crystal & case & method & remark & conduction band minimum below the vacuum level [eV] \\
\hline
GeSe & sheet, +4.8% uniaxial strain along a shortest lattice vector & LDA & doubtful: the k-points may have missed a band edge, or a crossing of bands & 3.99 \\
Hf2SSe3 & sheet & HSE06@PBE & - & 4.69 \\
WMoSe$_{4}$ & atomically thin sheet & LDA & - & 3.93 \\
In$_{2}$SeS & atomically thin sheet & r²SCAN & doubtful & 4.38 \\
HfZrS$_{4}$ & atomically thin sheet, ε = +3.6% along the shortest lattice translation, zero transverse strain & HSE06@PBE & - & 4.73 \\
Bi$_{4}$SeTe$_{5}$ & atomically thin sheet, uniaxial ε = +1% along the shortest lattice translation & PBEsol+D3 & doubtful & 4.80 \\
SnGePCl & sheet, +0.75% biaxial strain in its plane & rev-vdW-DF2 & - & 4.67 \\
AuHO2 & sheet, +1.5% uniaxial strain along a shortest lattice vector & PBE0@PBE & doubtful & 4.36 \\
InGaSe3 & sheet, +1% uniaxial strain in its plane, at right angles to a shortest lattice vector & GGA-PBE & doubtful & 5.82 \\
TiSeTe & atomically thin sheet & r²SCAN & doubtful & 5.11 \\
GeBiInTe4 & sheet, -0.5% biaxial strain in its plane & GGA-PBE & doubtful & 4.47 \\
HfZrSe$_{4}$ & atomically thin sheet & GGA-PBE & - & 5.06 \\